Calculated properties

We ran r2SCAN+U on K2CuCoCl6 (space group P-1, No. 2) and found that its electron density-of-states effective mass is 5.0 m₀, its effective density of states in the conduction band at 300 K is 2.8e+20 cm^-3, its separation between the lowest conduction band and the next one of the same spin is 1.76 eV, its effective mass of a hole (m*h) is 2.8 m₀, its hole density-of-states effective mass is 5.4 m₀ and its effective valence band density of states (300 K) is 3.1e+20 cm^-3.
When Hf3MoAl8 (space group R3m) is calculated with r2SCAN meta-GGA, the 5d-projected local density of states at the Fermi level per eV per hafnium atom is 0.70, the 4d-projected local density of states at the Fermi level per eV per molybdenum atom is 1.02 and the 3p-projected local density of states at the Fermi level per eV per aluminum atom is 0.11.
When NaLi3Pa2Te6 (space group C2/m, No. 12) is calculated with r2SCAN+rVV10, the electron density-of-states effective mass is 4.2 m₀, the effective density of states in the conduction band at 300 K is 2.2e+20 cm^-3, the separation between the lowest conduction band and the next one of the same spin is 0.03 eV, the hole density-of-states effective mass is 22 m₀, the effective valence band density of states (300 K) is 2.6e+21 cm^-3 and the separation of the two highest valence bands in the VBM spin channel is 0.03 eV.
When ErAcNpO6 (space group P-31c, No. 163) is calculated with r2SCAN meta-GGA, the me* in the ab plane is 28 m₀ and the electron m* (∥ c) is 47 m₀.